DFT results

| Compound | Symmetry | Case | Method | Remark | Result | measured |
|---|---|---|---|---|---|---|
| 4H-SiC | P63mc | B on C's site, 4H polytype, quasi-cubic (k) C site, neutral, 1 unpaired electron, 1e20 defects/cm³, averaged over directions | HSE06 (partly with r2SCAN force constants) + T-matrix and Boltzmann transport | the same calculation in r2SCAN missed its lab check; leaves out scattering by the defect's spin or reorientation; rough, as its electronic state depends on the k-points; the force constants are rough | lattice thermal conductivity κ$_L$ at 200 K 270 W/(m K); lattice thermal conductivity κ$_L$ at 400 K 136 W/(m K); lattice thermal conductivity κ$_L$ at 600 K 95.9 W/(m K) | - |
| rutile GeO2 | P42/mnm | Hf on Ge's site, neutral, 1e20 defects/cm³, averaged over directions | r2SCAN + T-matrix and Boltzmann transport | this method missed its lab check | lattice thermal conductivity κ$_L$ at 200 K 55.9 W/(m K); lattice thermal conductivity κ$_L$ at 400 K 28.4 W/(m K); lattice thermal conductivity κ$_L$ at 600 K 19.2 W/(m K) | - |
| α-Al$_2$O$_3$ | - | Pb at the Al position, charge state +1, free-carrier scattering neglected, defect concentration 1 × 10²⁰ cm⁻³, directionally averaged | PBEsol (partly with r2SCAN force constants) + T-matrix and Boltzmann transport | the same calculation in r2SCAN missed its lab check on dopants that give free carriers; the defect's scattering is probably a little low; may not be converged in the phonon mesh | lattice thermal conductivity κ$_L$ at 200 K 35.9 W/(m K); lattice thermal conductivity κ$_L$ at 400 K 18.6 W/(m K); lattice thermal conductivity κ$_L$ at 600 K 13.0 W/(m K) | - |
| GaInO$_4$Zn | No. 160 | Na at the Zn position, ordered approximant, 1e20 defects/cc, each with charge -1, excl. free-carrier scattering, directional avg. | PBEsol (partly with r2SCAN force constants) + T-matrix and Boltzmann transport | the same calculation in r2SCAN missed its lab check on dopants that give free carriers; the defect's scattering is probably a little low; the change in the bonds probably reaches beyond the atoms calculated; the real, disordered material conducts heat much less well | lattice thermal conductivity κ$_L$ at 200 K 35.8 W/(m K); lattice thermal conductivity κ$_L$ at 400 K 15.3 W/(m K); lattice thermal conductivity κ$_L$ at 600 K 9.63 W/(m K) | - |
| AlAs | - | - | PBEsol (partly with r2SCAN force constants) + Boltzmann transport (3- and 4-phonon and isotope scattering) | only informally compared with measurements | lattice thermal conductivity κ$_L$ at 200 K 122 W/(m K); lattice thermal conductivity κ$_L$ at room temperature 70.5 W/(m K); lattice thermal conductivity κ$_L$ at 400 K 48.2 W/(m K); lattice thermal conductivity κ$_L$ at 600 K 28.2 W/(m K) | thermal conductivity 84 W/(m K) (bulk, approximate value) |
| AlN | - | Ta at the Al position, charge state +2, free-carrier scattering neglected, defect concentration 1 × 10²⁰ cm⁻³, directionally averaged | r2SCAN + T-matrix and Boltzmann transport | this method missed its lab check on dopants that give free carriers; the defect's scattering is probably a little low | lattice thermal conductivity κ$_L$ at 200 K 131 W/(m K); lattice thermal conductivity κ$_L$ at 400 K 86.8 W/(m K); lattice thermal conductivity κ$_L$ at 600 K 65.5 W/(m K) | - |
| cubic BN | - | Cl at the N position, charge state +2, free-carrier scattering neglected, defect concentration 1 × 10²⁰ cm⁻³ | PBEsol (partly with r2SCAN force constants) + T-matrix and Boltzmann transport | the same calculation in r2SCAN missed its lab check on dopants that give free carriers; the defect's scattering is probably a little low; from a small supercell, whose images affect the defect strongly | lattice thermal conductivity κ$_L$ at 200 K 901 W/(m K); lattice thermal conductivity κ$_L$ at 400 K 350 W/(m K); lattice thermal conductivity κ$_L$ at 600 K 274 W/(m K) | - |
| MgO | - | Se at the O position, uncharged defects, concentration 1×10^20 cm^-3 | r2SCAN + T-matrix and Boltzmann transport | this method missed its lab check | lattice thermal conductivity κ$_L$ at 200 K 54.0 W/(m K); lattice thermal conductivity κ$_L$ at 400 K 28.8 W/(m K); lattice thermal conductivity κ$_L$ at 600 K 19.6 W/(m K) | - |
| AsIn | - | Ge at the In position, charge state +1, free-carrier scattering neglected, defect concentration 1 × 10²⁰ cm⁻³ | PBEsol (partly with r2SCAN force constants) + T-matrix and Boltzmann transport | the same calculation in r2SCAN missed its lab check on dopants that give free carriers; the defect's scattering is probably a little low; the host's gap nearly or wholly closes in this functional | lattice thermal conductivity κ$_L$ at 200 K 25.2 W/(m K); lattice thermal conductivity κ$_L$ at 400 K 11.8 W/(m K); lattice thermal conductivity κ$_L$ at 600 K 7.37 W/(m K) | - |
| monoclinic HfO2 | P21/c | Mo on Hf's site, charge +2, no free-carrier scattering, 1e20 defects/cm³, averaged over directions | PBEsol (partly with r2SCAN force constants) + T-matrix and Boltzmann transport | the same calculation in r2SCAN missed its lab check on dopants that give free carriers; the defect's scattering is probably a little low; the host's anharmonic force constants fit less well than usual | lattice thermal conductivity κ$_L$ at 200 K 18.3 W/(m K); lattice thermal conductivity κ$_L$ at 400 K 8.81 W/(m K); lattice thermal conductivity κ$_L$ at 600 K 6.01 W/(m K) | - |
| diamond-cubic Ge | Fd-3m | C on Ge's site, neutral, 1e20 defects/cm³ | HSE06 (partly with r2SCAN force constants) + T-matrix and Boltzmann transport | the same calculation in r2SCAN missed its lab check | lattice thermal conductivity κ$_L$ at 200 K 76.0 W/(m K); lattice thermal conductivity κ$_L$ at 400 K 39.1 W/(m K); lattice thermal conductivity κ$_L$ at 600 K 26.4 W/(m K) | - |
| bixbyite In$_2$O$_3$ | No. 206 | Mg at the In position, indium site of C2 point symmetry, charge q = -1, scattering from mobile carriers omitted, [defect] = 1 × 10²⁶ m⁻³ | HSE06 (partly with r2SCAN force constants) + T-matrix and Boltzmann transport | the same calculation in r2SCAN missed its lab check on dopants that give free carriers; the defect's scattering is probably a little low | lattice thermal conductivity κ$_L$ at 200 K 20.3 W/(m K); lattice thermal conductivity κ$_L$ at 400 K 8.93 W/(m K); lattice thermal conductivity κ$_L$ at 600 K 6.04 W/(m K) | - |
| diamond (C) | - | substitutional Mg, charge state -2, free-carrier scattering neglected, defect concentration 1 × 10²⁰ cm⁻³ | r2SCAN + T-matrix and Boltzmann transport | this method missed its lab check on dopants that give free carriers | lattice thermal conductivity κ$_L$ at 200 K 1290 W/(m K); lattice thermal conductivity κ$_L$ at 400 K 509 W/(m K); lattice thermal conductivity κ$_L$ at 600 K 416 W/(m K) | - |
| zinc-blende BP | No. 216 | F at the P position, 1×10²⁰ defects per cm³ in the +1 charge state, 1 unpaired spin each, F displaced from the lattice site, without phonon-carrier scattering | HSE06 (partly with r2SCAN force constants) + T-matrix and Boltzmann transport | the same calculation in r2SCAN missed its lab check on dopants that give free carriers; leaves out scattering by the defect's spin or reorientation; from a small supercell, whose images affect the defect strongly | lattice thermal conductivity κ$_L$ at 200 K 208 W/(m K); lattice thermal conductivity κ$_L$ at 400 K 107 W/(m K); lattice thermal conductivity κ$_L$ at 600 K 80.4 W/(m K) | - |
| β-N$_4$Si$_3$ | - | B at the Si position, charge state -1, free-carrier scattering neglected, defect concentration 1 × 10²⁰ cm⁻³, directionally averaged | HSE06 (partly with r2SCAN force constants) + T-matrix and Boltzmann transport | the same calculation in r2SCAN missed its lab check on dopants that give free carriers; the defect's scattering is probably a little low; this method makes the pure crystal's conductivity far too high | lattice thermal conductivity κ$_L$ at 200 K 285 W/(m K); lattice thermal conductivity κ$_L$ at 400 K 118 W/(m K); lattice thermal conductivity κ$_L$ at 600 K 73.6 W/(m K) | - |
| AsGa | - | Ru at the Ga position, charge state +1, free-carrier scattering neglected, defect concentration 1 × 10²⁰ cm⁻³ | PBEsol (partly with r2SCAN force constants) + T-matrix and Boltzmann transport | the same calculation in r2SCAN missed its lab check on dopants that give free carriers; the defect's scattering is probably a little low; from a small supercell, whose images affect the defect strongly | lattice thermal conductivity κ$_L$ at 200 K 44.4 W/(m K); lattice thermal conductivity κ$_L$ at 400 K 21.9 W/(m K); lattice thermal conductivity κ$_L$ at 600 K 14.2 W/(m K) | - |
| InP | - | As at the In position, uncharged defects, concentration 1×10^20 cm^-3 | HSE06 (partly with r2SCAN force constants) + T-matrix and Boltzmann transport | the same calculation in r2SCAN missed its lab check; from a small supercell, whose images affect the defect strongly | lattice thermal conductivity κ$_L$ at 200 K 22.5 W/(m K); lattice thermal conductivity κ$_L$ at 400 K 14.3 W/(m K); lattice thermal conductivity κ$_L$ at 600 K 10.5 W/(m K) | - |
| wurtzite BeO | - | In at the Be position, charge state +1, free-carrier scattering neglected, defect concentration 1 × 10²⁰ cm⁻³, directionally averaged | r2SCAN + T-matrix and Boltzmann transport | this method missed its lab check on dopants that give free carriers; the defect's scattering is probably a little low | lattice thermal conductivity κ$_L$ at 200 K 168 W/(m K); lattice thermal conductivity κ$_L$ at 400 K 123 W/(m K); lattice thermal conductivity κ$_L$ at 600 K 89.0 W/(m K) | - |
| α-Ga2O3 | R-3c | P on Ga's site, charge +2, no free-carrier scattering, 1e20 defects/cm³, averaged over directions | PBEsol (partly with r2SCAN force constants) + T-matrix and Boltzmann transport | the same calculation in r2SCAN missed its lab check on dopants that give free carriers; the defect's scattering is probably a little low | lattice thermal conductivity κ$_L$ at 200 K 22.9 W/(m K); lattice thermal conductivity κ$_L$ at 400 K 10.3 W/(m K); lattice thermal conductivity κ$_L$ at 600 K 6.81 W/(m K) | - |
| GaN | - | Ta at the Ga position, charge state +2, free-carrier scattering neglected, defect concentration 1 × 10²⁰ cm⁻³, directionally averaged | HSE06 (partly with r2SCAN force constants) + T-matrix and Boltzmann transport | the same calculation in r2SCAN missed its lab check on dopants that give free carriers; the defect's scattering is probably a little low; from a small supercell, whose images affect the defect strongly | lattice thermal conductivity κ$_L$ at 200 K 145 W/(m K); lattice thermal conductivity κ$_L$ at 400 K 81.7 W/(m K); lattice thermal conductivity κ$_L$ at 600 K 59.7 W/(m K) | - |
| OZn | - | Na at the Zn position, charge state -1, free-carrier scattering neglected, defect concentration 1 × 10²⁰ cm⁻³, directionally averaged | PBEsol (partly with r2SCAN force constants) + T-matrix and Boltzmann transport | the same calculation in r2SCAN missed its lab check on dopants that give free carriers; the defect's scattering is probably a little low | lattice thermal conductivity κ$_L$ at 200 K 60.5 W/(m K); lattice thermal conductivity κ$_L$ at 400 K 27.9 W/(m K); lattice thermal conductivity κ$_L$ at 600 K 17.2 W/(m K) | - |
| GaSb | - | C at the Sb position, charge state -1, free-carrier scattering neglected, defect concentration 1 × 10²⁰ cm⁻³ | r2SCAN + T-matrix and Boltzmann transport | this method missed its lab check on dopants that give free carriers; the defect's scattering is probably a little low | lattice thermal conductivity κ$_L$ at 200 K 29.7 W/(m K); lattice thermal conductivity κ$_L$ at 400 K 16.9 W/(m K); lattice thermal conductivity κ$_L$ at 600 K 11.6 W/(m K) | - |
| diamond cubic Si | Fd-3m | Sn on Si's site, neutral, 1e20 defects/cm³ | PBEsol (partly with r2SCAN force constants) + T-matrix and Boltzmann transport | the same calculation in r2SCAN missed its lab check | lattice thermal conductivity κ$_L$ at 200 K 90.9 W/(m K); lattice thermal conductivity κ$_L$ at 400 K 50.0 W/(m K); lattice thermal conductivity κ$_L$ at 600 K 35.0 W/(m K) | - |
| zinc-blende GeSi | No. 216 | Se at the Ge position, ordered model, q = +1, S = 1/2, without phonon-carrier scattering, n$_{def}$ = 1×10²⁰ cm⁻³ | PBEsol (partly with r2SCAN force constants) + T-matrix and Boltzmann transport | the same calculation in r2SCAN missed its lab check on dopants that give free carriers; leaves out scattering by the defect's spin or reorientation; from a small supercell, whose images affect the defect strongly; the real, disordered material conducts heat much less well | lattice thermal conductivity κ$_L$ at 200 K 64.4 W/(m K); lattice thermal conductivity κ$_L$ at 400 K 37.9 W/(m K); lattice thermal conductivity κ$_L$ at 600 K 27.6 W/(m K) | - |